Computed values

Tl2PtS3 [P21/m, #11] by r²SCAN -> density 8.20 g/cm³, energy above competing phases 37 meV/atom, cohesive energy 3.53 eV/atom
NaTcF6 [R-3] by r²SCAN -> density 3.29 g/cm³, energy above competing phases -80 meV/atom, cohesive energy 4.13 eV/atom